Simulation summary

[linear response in r2SCAN] rock salt indium(III) phosphide: EPC constant λ (r2SCAN, SOC-corrected where applicable) = 1.12
[linear response in r2SCAN] YMoB3 [P2_1/m]: EPC constant λ (r2SCAN, SOC-corrected where applicable) = 0.22
[linear response in r2SCAN] hcp magnesium metal, spin-orbit: if heavy: EPC constant λ (r2SCAN, SOC-corrected where applicable) = 0.23
[linear response in r2SCAN] CrB-type niobium monoboride: EPC constant λ (r2SCAN, SOC-corrected where applicable) = 0.25
[linear response in r2SCAN] NiCu7 [Fm-3m]: EPC constant λ (r2SCAN, SOC-corrected where applicable) = 0.09
[linear response in r2SCAN] D023 ZrAl3 [I4/mmm]: EPC constant λ (r2SCAN, SOC-corrected where applicable) = 0.18
[linear response in r2SCAN] Ca2Pd6Be [Fm-3m]: EPC constant λ (r2SCAN, SOC-corrected where applicable) = 0.13
[linear response in r2SCAN] Ba2Ga [I4/mmm]: EPC constant λ (r2SCAN, SOC-corrected where applicable) = 0.41